| Compound | Symmetry | System | Theory | Remark | Result |
|---|---|---|---|---|---|
| silicon | - | $\mathrm{Co_{i}}$–$\mathrm{Al_{Si}}$ center, charge 0, spin 1, about C3v symmetry, nucleus: Si with 4 Si at 2.35 to 2.36 Å, 4.53 Å from the atom with the most spin, mean of 3 alike | PBEsol on HSE06 geometries | - | net spin on the atom (in its Voronoi cell) 0.007 electrons |
| 4H-SiC | P63mc | B on C's site next to interstitial H, 4H polytype, charge -1, spin 1/2, on the quasi-cubic site of C, about Cs symmetry, nucleus: Si with 1 H at 1.68 Å, 3 C at 1.87 to 1.90 Å and 1 B at 1.98 Å, 1.68 Å from the atom with the most spin | PBEsol on HSE06 geometries | this charge is never the stable one | net spin on the atom (in its Voronoi cell) 0.037 electrons |
| monoclinic hafnium oxide | P2$_{1}$/c, monoclinic | $\mathrm{W_{i}}$, charge -3, spin 1/2, about C1 symmetry, nucleus: Hf with 7 O at 2.10 to 2.27 Å and 1 W at 2.57 Å, 2.57 Å from the atom with the most spin | HSE06 | this charge is never the stable one | net spin on the atom (in its Voronoi cell) 0.170 electrons; net s spin on the atom (in its PAW sphere) 0.002 electrons; net p spin on the atom (in its PAW sphere) 0.004 electrons; net d spin on the atom (in its PAW sphere) 0.116 electrons |
| beta-silicon nitride | - | $\mathrm{O_{i}}$–$\mathrm{V_{Si}}$ center, charge -3, spin 1/2, about Cs symmetry, nucleus: Si with 4 N at 1.73 to 1.75 Å, 2.86 Å from the atom with the most spin | HSE06 | - | net spin on the atom (in its Voronoi cell) 0.001 electrons |